According to HSE06 at r2SCAN's lattice, O_i in cubic Y2O3 (charge +2, C1 symmetry, local vibrational mode: the highest of 2) (remark: its lab check passed, but had no case like this) has an ω_harm of 969 1/cm. At the PBEsol at r2SCAN's lattice level, the (H_i + Y_Zr) complex in zircon (ZrSiO4) (charge 0, C1 symmetry, local vibrational mode: the highest of 4, mainly a stretch of O-H) (remark: the structure may be metastable in r2SCAN; rough, as the stretch pulls hard on its neighbours) shows an ω_harm of 2876 1/cm. According to r2SCAN+rVV10, the band of the Si-O stretch of OH bonded to Si (mixed with the bend of OH bonded to Si; motion of the slab's own bonds; 7 modes per cell) at the reacting site before the step O-SiMe3* + BCl3 → O-BCl2* + SiMe3Cl (earlier: SiMe3(NMe2) binds at O-H and loses NMe2 as HNMe2) on SiO2(101) (α-cristobalite, 4.9 single silanols/nm²) (cell covering 1.6 square nanometres) (remark: such values missed their lab check in r2SCAN+rVV10) has an intensity-weighted band center in the harmonic approximation of 919 1/cm and a harmonic wavenumber ν̃ of the deuterated analogue (D instead of H) of 904 1/cm. According to DFT-PBEsol, the band of the Mo-Cl stretch of Cl bonded to Mo (mixed with the W-O stretch of O bonded to Mo and W; one mode per cell) at the reacting site after the step MoO2Cl2 → MoO2Cl* + Cl* on bare m-WO3(001) (cell covering 1.1 square nanometres) (remark: such values missed their lab check in r2SCAN+rVV10; the product may have lower forms) has a harmonic vibrational wavenumber ν̃ of 468 1/cm. At the rev-vdW-DF2 level, the band of the wag of NH2 bonded to Mo (mixed with the torsion of NH2 bonded to Mo; one mode per cell) at the reacting site after the step N-MoF5* + NH3 → N-MoF4(NH2)* + HF (earlier: MoF6 binds at N-H and loses F as HF; one surface proton had also moved) on β-Si3N4(0001) (NH2: 6.0 nm⁻², NH: 6.0 nm⁻²) (cell covering 1.5 square nanometres) (remark: such values missed their lab check in r2SCAN+rVV10; the product may have lower forms) shows a harmonic vibrational wavenumber ν̃ of 620 1/cm. According to DFT-PBEsol, the band of the Si-F stretch of F bonded to Si (one mode per cell) at the reacting site before the step F* + SiF3* → SiF4 (earlier: SiF4 dissociates at its bond to F) on clean Mo(110) surface (cell covering 1.1 square nanometres) (remark: such values missed their lab check in r2SCAN+rVV10) has a harmonic vibrational wavenumber ν̃ of 875 1/cm. According to r2SCAN+rVV10, the band of the bend of GeH bonded to three Si (2 modes per cell) at the reacting site after the step NH3(g) → NH2* + H* (at neighbouring atoms of two dimers in one row (bare Ge and bare Ge)) on clean Si(001)-(2×1) surface (cell covering 2.4 square nanometres) (remark: the product may have lower forms) has an intensity-weighted band center in the harmonic approximation of 556 1/cm and a harmonic wavenumber ν̃ of the deuterated analogue (D instead of H) of 396 1/cm. According to rev-vdW-DF2, the band of the umbrella of CH3 bonded to Pt (2 modes per cell) at the reacting site after the step Pt(MeCp)Me3 → Pt(MeCp)Me2* + Me* on bare Ir(111) (1.0 nm² cell) (remark: such values missed their lab check in r2SCAN+rVV10; other bonds also changed, which the equation doesn't show; the product may have lower forms) has an intensity-weighted band center in the harmonic approximation of 1181 1/cm. According to rev-vdW-DF2, the band of the C-H stretch of CH2 bonded to C and N (the lower in wavenumber of 2 such; one mode per cell) at the reacting site after the step Hf(NEtMe)4 → Hf(NEtMe)3* + NEtMe* on bare Ge(100), with buckled dimers (p(2×2)) (1.3 nm² cell) (remark: the product may have lower forms) has a harmonic vibrational wavenumber ν̃ of 2827 1/cm. At the rev-vdW-DF2 level, the band of the Si-O stretch of O bonded to two Hf and Si (one mode per cell) at the reacting site after the step O-H* + SiMe3(NMe2) → O-SiMe3* + HNMe2 on hydroxylated monoclinic HfO2(-111), with 2.3 terminal OH and 2.3 bridging OH per nm² (1.3 nm² cell) (remark: such values missed their lab check in r2SCAN+rVV10; the product may have lower forms) shows a harmonic vibrational wavenumber ν̃ of 870 1/cm. According to DFT-r2SCAN, Ag on Zn's site next to interstitial Li in wurtzite ZnO (P63mc) (charge 0, Cs symmetry, local vibrational mode: the 2nd highest of 6) (remark: its lab check passed, but had no case like this; may lie within the host's longitudinal optical band) has an ω_harm of 618 1/cm and a harmonic wavenumber ν̃ of the ⁶Li-labeled defect (⁶Li replacing ⁷Li) of 628 1/cm. At the RPBE at r2SCAN's lattice level, a defect pair of a vanadium substitutional on silicon and a phosphorus substitutional on silicon in 4H-SiC (4H polytype, charge +1, C1 symmetry, local vibrational mode: the only one, mostly of atoms other than the defect's P, in a phonon gap) (remark: its lab check passed, but had no case like this) shows an ω_harm of 677 1/cm. According to rev-vdW-DF2, the band of the bend of OH bonded to Ga and In (one mode per cell) at the reacting site after the step O-H* + Si2Cl6 → O-Si(SiCl3)Cl2* + HCl (SiCl3 = trichlorosilyl) on a-InGaZnO4 terminated by OH at an areal density of 6.9 nm⁻² (cell covering 1.2 square nanometres) (remark: such values missed their lab check in r2SCAN+rVV10; one small patch, and a learned potential made the glass; the product may have lower forms) has a harmonic vibrational wavenumber ν̃ of 959 1/cm. According to rev-vdW-DF2, the band of the rock of CH3 bonded to N (mixed with the antisymmetric deformation of CH3 bonded to N; the highest in wavenumber of 4 such; one mode per cell) at the reacting site after the step SiMe2(NMe2)2 → SiMe2(NMe2)* + NMe2* on bare α-Al2O3(0001) (1.4 nm² cell) (remark: such values missed their lab check in r2SCAN+rVV10; other bonds also changed, which the equation doesn't show; the product may have lower forms) has a harmonic vibrational wavenumber ν̃ of 1244 1/cm. According to r2SCAN+rVV10, the band of the rock of CH3 bonded to Si (mixed with the rock of CH3 bonded to Ru and Si; the higher in wavenumber of 2 such; one mode per cell) at the reacting site before the step SiMe3* → SiMe2* + Me* (earlier: SiMe3(NMe2) dissociates at its bond to NMe2) on clean Ru(0001) surface (cell covering 1.0 square nanometres) (remark: such values missed their lab check in r2SCAN+rVV10) has a harmonic vibrational wavenumber ν̃ of 820 1/cm and a harmonic wavenumber ν̃ of the deuterated analogue (D instead of H) of 656 1/cm. At the RPBE at r2SCAN's lattice level, the (Sc_Ga + Li_Ga) complex in wurtzite GaN (P63mc) (charge -2, Cs symmetry, local vibrational mode: the 3rd highest of 9, mostly of atoms other than the defect's Li) (remark: may lie within the host's longitudinal optical band) shows an ω_harm of 736 1/cm. At the DFT-r2SCAN level, the (Mg_In + Be_In) complex in zinc-blende InP (F-43m) (charge 0, Cs symmetry, local vibrational mode: the highest of 11 found about its light atoms) (remark: the defect has a further local mode, which wasn't calculated; further local modes may be missing) shows an ω_harm of 557 1/cm and a harmonic wavenumber for a supercell of 64 lattice sites with single-k-point sampling of 568 1/cm. At the DFT-PBEsol level, the (O_Se + O_Se) complex in 2H-WSe2 (2H polytype, at the measured lattice, charge 0, D3h symmetry, local vibrational mode: the 2nd highest of 4, shared by the defect's O and O) shows an ω_harm of 488 1/cm. According to DFT-PBEsol, the band of the antisymmetric C-H stretch of CH3 bonded to Si (6 modes per cell) at the reacting site after the step O-H* + SiMe3(NMe2) → O-SiMe3* + HNMe2 on hydroxylated hexagonal La2O3(0001), with 10.0 OH per nm² (1.2 nm² cell) (remark: such values missed their lab check in r2SCAN+rVV10; one of several forms of this termination; the product may have lower forms) has an intensity-weighted band center in the harmonic approximation of 3018 1/cm.